Calculated properties

Calculations on tetragonal YNbO4 (yttrium orthoniobate) (P-4m2, no. 115) (under 12 GPa pressure) with PBE (remark: doubtful) yield an orientationally averaged effective hole mass (harmonic average) of 1.437 m₀.
Calculations on orthorhombic O4SiSn (Imm2, no. 44) with r²SCAN (remark: doubtful) yield an orientationally averaged effective hole mass (harmonic average) of 2.891 m₀.
Calculations on hexagonal AlO6ScY2 (P-6m2, no. 187) with WC yield an orientationally averaged effective hole mass (harmonic average) of 1.400 m₀.
With WC, we obtain for rhombohedral Ga2N5Sc2Y (R-3m, no. 166) an orientationally averaged effective hole mass (harmonic average) of 0.630 m₀.